Calculations on a (110)-oriented D03-ordered Fe<sub>3</sub>Al surface (8.1-Å-thick slab) with LDA (remark: doubtful: it includes the strain energy of another functional's geometry) yield a specific surface energy of 2.68 J m-2. With vdW-DF-cx, we obtain for a (100)-oriented tetragonal TiVO<sub>4</sub> surface [P-42<sub>1</sub>m, #113] (6.8-Å-thick slab) (remark: doubtful: it includes the strain energy of another functional's geometry) a specific surface energy of 1.11 J m-2. Calculations on a (11-20)-oriented trigonal LiCuCl<sub>2</sub> surface [P3m1, #156] (5.8-Å-thick slab) with PBE yield a specific surface energy of 0.08 J m-2. Calculations on a (110)-oriented orthorhombic TiNbSi<sub>4</sub> surface [F222, #22] (4.1-Å-thick slab) with PBEsol yield a specific surface energy of 2.32 J m-2. With SevenNet-l3i5 (machine-learned potential), we obtain for a (100)-oriented MnP-type MoAs surface (9.1-Å-thick slab) a specific surface energy of 1.82 J m-2. Calculations on the (110) surface of NbTaMo2 [Fm-3m] (9.0 Å film) with LDA (remark: doubtful: it includes the strain energy of another functional's geometry) yield a specific surface energy of 3.00 J m-2. With SevenNet-l3i5 (machine-learned potential), we obtain for a (010)-oriented monoclinic TaNbAsP surface [Pc, #7] (4.8-Å-thick slab) a specific surface energy of 1.41 J m-2. With PBEsol, we obtain for a (10-10)-oriented rhombohedral MoRe surface [R-3m, #166] (5.6-Å-thick slab) (remark: doubtful: it includes the strain energy of another functional's geometry) a specific surface energy of 3.38 J m-2. With revPBE, we obtain for a (110)-oriented Pt2Mo-type VNi<sub>2</sub> surface (10.2-Å-thick slab) (remark: doubtful: it includes the strain energy of another functional's geometry) a specific surface energy of 2.06 J m-2. With PET-OMAD-S (machine-learned potential), we obtain for a (100)-oriented tetragonal B<sub>2</sub>Te<sub>5</sub> surface [I4/m, #87] (12.0-Å-thick slab) a specific surface energy of 0.23 J m-2. With PBEsol, we obtain for a (010)-oriented monoclinic GeSi<sub>2</sub>N<sub>4</sub> surface [P2<sub>1</sub>/m, #11] (7.4-Å-thick slab) a specific surface energy of 2.59 J m-2. Calculations on the (010) surface of Ca3Au [Pnma] (9.7 Å film) with PBEsol yield a specific surface energy of 0.55 J m-2. With PBE, we obtain for a (11-20)-oriented rhombohedral Hg<sub>2</sub>STe surface [R3m, #160] (8.7-Å-thick slab) a specific surface energy of 0.05 J m-2. With LDA, we obtain for a (110)-oriented orthorhombic TiAl surface [Pmmm, #47] (4.7-Å-thick slab) (remark: doubtful: it includes the strain energy of another functional's geometry) a specific surface energy of 1.61 J m-2. With optB88-vdW, we obtain for the (10-10) surface of Pd3CuSn4 [P-3m1] (3.6 Å film) (remark: doubtful: it includes the strain energy of another functional's geometry) a specific surface energy of 1.02 J m-2. Calculations on a (11-20)-oriented hexagonal La<sub>2</sub>O<sub>2</sub>S surface (4.1-Å-thick slab) with PBE+D3 (remark: doubtful: it includes the strain energy of another functional's geometry) yield a specific surface energy of 1.01 J m-2.